crystal, case, theory, remark, "shortest bond distance from the Si atom, to a neighboring O [angstrom]", Bader charge of the Si atom [e]
Si_Ti in the TiN(001)/m-HfO2(010)/TiN(001) stack, "in the electrode's outer plane at interface 1, at a site bonded to 5 N + 1 O, 9.4×10¹³ per cm²", r2SCAN meta-GGA, one site in one model, 1.68, 3.11